AM05 run on LiNiPd6Pt4 (I4/mmm) (remark: doubtful: it includes the strain energy of another functional's geometry) finished: E_form = -0.06 eV atom⁻¹
DFT (LDA) run on Se5Sn4Sr (Immm) (remark: doubtful: it includes the strain energy of another functional's geometry) finished: E_form = -0.74 eV atom⁻¹
DFT (r2SCAN) run on Sr2Mg4Pt2SnPb (Amm2) finished: E_form = -0.64 eV atom⁻¹
PET-OMAD-S (machine-learned potential) run on beta-ditantalum hydride (C222) finished: E_form = -0.20 eV atom⁻¹; vs experimental value: Ta2H (phase not stated): formation enthalpy -32.6 kJ/mol (single crystal, 298 K)
DFT (r2SCAN) run on ordered In0.5Al0.5Sb (C222) finished: E_form = 0.02 eV atom⁻¹
DFT-PBEsol run on V4Cu2CN (P-3m1) finished: E_form = -0.46 eV atom⁻¹
hybrid DFT (HSE06) run on NbTa4Mo (P3m1) (remark: doubtful: it includes the strain energy of another functional's geometry) finished: E_form = -0.06 eV atom⁻¹
DFT-PBEsol run on AgLi2Sn (F-43m) finished: E_form = -0.41 eV atom⁻¹
DFT (r2SCAN) run on BaCaAsF (P4/nmm) finished: E_form = -2.39 eV atom⁻¹
DFT (r2SCAN) run on PtRhRu2 (P2/m) finished: E_form = 0.06 eV atom⁻¹
DFT (r2SCAN) run on AgAlO4Zn2 (I-42m) finished: E_form = -1.82 eV atom⁻¹
DFT (r2SCAN) run on Mg6La4LiAg (Fmm2) finished: E_form = -0.11 eV atom⁻¹